Simulation summary

O vacancy that has trapped two H in amorphous InGaZnO4, averaged over sites by HSE06 + transition-state theory with r2SCAN prefactors (remark: a learned potential made the glass; not checked against measurements) → log10 hop frequency per second over the lowest barrier taking two H bonded to metals to one H bonded to a metal plus a hydroxyl, charge 0, 100 °C -3.3, log10 hop frequency per second over the lowest barrier taking two H bonded to metals to one H bonded to a metal plus a hydroxyl, charge 0, 250 °C 1.5, log10 hop frequency per second over the lowest barrier taking two H bonded to metals to one H bonded to a metal plus a hydroxyl, charge 0, 400 °C 4.2
interstitial H in amorphous In-Ga-Zn oxide (In:Ga:Zn = 1:2:1), mean over sites by DD-PBE0 + transition-state theory with r2SCAN prefactors (remark: a learned potential made the glass; not checked against measurements; in r2SCAN it would probably ionise first at some sites) → log10 k_hop(100 °C) in s⁻¹, minimum-Ea H migration between metal cations, defect charge -1 1.3, log10 k_hop(250 °C) in s⁻¹, minimum-Ea H migration between metal cations, defect charge -1 4.7, log10 k_hop(400 °C) in s⁻¹, minimum-Ea H migration between metal cations, defect charge -1 6.6
substitutional H on an O site in amorphous gallium zinc oxide (Ga/Zn = 2/1), averaged over sites by HSE06 + transition-state theory with r2SCAN prefactors (remark: a learned potential made the glass; not checked against measurements) → log10 k_hop(100 °C) in s⁻¹, minimum-Ea H migration between metal cations, defect charge +1 -11.7, log10 k_hop(250 °C) in s⁻¹, minimum-Ea H migration between metal cations, defect charge +1 -4.5, log10 k_hop(400 °C) in s⁻¹, minimum-Ea H migration between metal cations, defect charge +1 -0.5
an interstitial H2 molecule in amorphous In-Ga-Zn oxide (In:Ga:Zn = 2:1:3), mean over sites beside voids by HSE06 (relaxed in HSE06) + transition-state theory with r2SCAN prefactors (remark: a learned potential made the glass; not checked against measurements) → log10 of the lowest-barrier hop rate per second, H2 → H on metal + hydroxyl, charge 0, 100 °C 6.3, log10 of the lowest-barrier hop rate per second, H2 → H on metal + hydroxyl, charge 0, 250 °C 8.0, log10 of the lowest-barrier hop rate per second, H2 → H on metal + hydroxyl, charge 0, 400 °C 8.9